Computed values

Crystal & Space group & Method & Result \\
\hline
trigonal AuCu$_{2}$Rb$_{3}$Cl$_{8}$ & P$\bar{3}$m1, trigonal & r²SCAN+rVV10 & shortest Cu–Cl bond length 2.15 Å; shortest Au–Cl bond length 2.57 Å; shortest Rb–Cl bond length 3.10 Å \\
tetragonal Sn$_{3}$CuSr & I4mm, tetragonal & r2SCAN & magnitude of the Cu quadrupole coupling constant 6.04 MHz; maximum copper nuclear quadrupole resonance (NQR) frequency 3.02 MHz \\
Sc3OS & Cmcm & r2SCAN & σ$_{abs}$/V for a small spherical nanoparticle in water at λ = 400–700 nm 30 μm²/μm³; σ$_{abs}$/V for a small spherical nanoparticle in water at λ = 700–1350 nm 7.3 μm²/μm³ \\
orthorhombic InSr$_{2}$ & Cmcm, orthorhombic & r2SCAN & mean net atomic charge of In from Bader analysis -1.74 e \\